DFT results

GeWO₅ in #107 | GGA-PBEsol | formation energy from the elements: -1.79 eV atom⁻¹
Sn₂FeNbO₆ in #25 | rev-vdW-DF2 | lattice parameter a: 3.827 angstrom | lattice constant b: 7.796 angstrom | lattice parameter c: 4.620 angstrom | density: 5.808 g/cm³ | average distance from each atom to its closest neighbor: 1.964 angstrom | d_min(Sn–first shell): 2.211 angstrom
Ga2PAs in P3m1 | PBE+D3 | calculated direct band gap: 0.808 eV; vs experimental value: GaP0.5As0.5 (alloy, F-43m): smallest direct gap 2.04 eV (polycrystal, 1e+17 carriers per cm³, 300 K, electroreflectance)
ordered Hf₁.₅Zr₁.₅O in #5 | GGA-PBEsol (remark: doubtful) | d_min(O–first shell): 2.215 angstrom